Computed values

TiNbC2 (titanium niobium carbide) (Imma) by MS2 => calculated E_gap 0.00 eV
La5YO9 (P3m1), +4.5% shear strain between [0001] and [1-100] by GGA-PBE => calculated E_gap 3.77 eV
α-CoSO4, magnetic ordering: ferromagnetic by HSE06 => calculated E_gap 4.67 eV
wurtzite AlSb by GW (G0W0 from PBE) => calculated E_gap 1.70 eV [experiment: AlSb (phase not stated): band gap = 1.6 eV (indirect, approximate absorption edge, optical absorption)]
Ba2ScNbO6 (barium scandium niobium oxide) (C2/m), in the unit cell of Ba2NdNbO6 by PBEsol0 => calculated E_gap 4.68 eV
SiGe2C (P-4m2), +1% strain applied along the [100] axis by GGA-PBE => calculated E_gap 0.00 eV
defect chalcopyrite HgGa2Se4 by TPSS => calculated E_gap 1.11 eV [experiment: band gap = 1.95 eV (defect chalcopyrite, 298 K)]
LiNbO3 (lithium niobium oxide) (Amm2) by GW (G0W0 from PBE) => calculated E_gap 4.04 eV [experiment: LiNbO3 (R3c): optical gap = 3.78 eV]
InGaAlP3 (indium gallium aluminum phosphide) (P3m1), [1-100] axis strained by -2.25%, remaining dimensions unchanged by GGA-PBEsol => calculated E_gap 0.91 eV
MoTeSe (R3m) by GW (G0W0 from PBE) => calculated E_gap 0.86 eV
Ti2MoVSi4 (titanium molybdenum vanadium silicide) (Pmm2), -1.5% (010) biaxial strain by GGA-PBE => calculated E_gap 0.00 eV
TiO2 (titanium oxide) (Pa-3), in the unit cell of SnO2 by GW (G0W0 from PBE) => calculated E_gap 2.07 eV [experiment: unstrained TiO2 (phase not stated): band gap = 3.03 eV (0 K)]